DFT results

Mo1 Rh1 V2 [Cmcm] by r2SCAN → ΔHf -0.3 eV per atom
Ag1 Rh1 S2 [R3m] by r2SCAN → shortest Rh–S bond length 2.36 Å, shortest Ag–S bond length 2.42 Å